Computed values

When a Zn atom (bonded to 4 O; 3.99 Å from the defect) at interstitial H (charge -1; as H on metal; nearest metals Zn at 1.6 Å, Zn at 1.7 Å, In at 3.1 Å, In at 3.4 Å and Zn at 3.4 Å) in non-crystalline In–Ga–Zn oxide with [In]:[Ga]:[Zn] = 5:1:6 is calculated with r2SCAN (remark: not checked against measurements; a learned potential made the glass; usually not the lowest form at this charge; includes a lasting rearrangement of the glass; without the cell's charged background, about 0.2 eV higher per unit of positive charge; with the core hole its sign may differ), the initial-state Zn 1s binding-energy shift (relative to its element's mean in the defect-free film) is -0.13 eV and the initial-state Zn 1s binding-energy shift (relative to the same atom without the defect) is 0.08 eV.
When the reaction AlH(acac)* → Al(acac)* + H* on Al-terminated NiAl(100) (acac: acetylacetonate) is calculated with RPBE//rev-vdW-DF2 (remark: this method puts whole depositions too far uphill), the reaction energy (each species adsorbed separately) is 0.30 eV.
We ran r2SCAN+rVV10 on the etch reaction SrF2(s) + 2 HCOOH(g) → Sr(HCOO)2(g) + 2 HF(g) of bulk SrF2 crystal (Fm-3m) and found that its overall reaction energy per atom removed is 3.83 eV.
When the reaction Ir(MeCp)(cod)* → Ir(cyclo[C(CH2)CHCHCHCH])(cod)* + H* on Ir(111) precovered with 5.6 NH per nm² (1.61 nm² cell, cod: 1,5-cyclooctadiene) is calculated with rev-vdW-DF2 (remark: the layer has a lower arrangement that the search missed; the barrier may be too high, as the path starts above the reactants' lowest state; the search may have missed a lower arrangement of the layer), the C-H distance in the transition state (breaking bond) is 1.48 Å, the magnitude of the transition state's imaginary frequency (rigid slab) is 913 cm-1, the net Bader charge on the adsorbate in the transition state is 0.00 e and the zero-point correction to the forward barrier is -0.16 eV.